First-principles data

| Compound | System | Method | Remark | Stable charge state across the a-InGa3Zn2O8 band gap [e] |
|---|---|---|---|---|
| yttrium substituting for aluminum near the interface of amorphous Al2O3 on amorphous InGa3Zn2O8 | z = 0.2 Å into a-InGa3Zn2O8 (z = 0 at interface 1), bonding neighbors: 5 O | HISS | one site in one model; shallow levels aren't counted | 0.00 |
| O vacancy with 2 added H atoms near the amorphous HfO2/amorphous InGa3Zn2O8 interface | in the amorphous InGa3Zn2O8, 0.7 Å away from interface 1 | r²SCAN | one site in one model; shallow levels aren't counted; the passivant doesn't stay bonded at the defect; includes a wider rearrangement of the stack | 4 |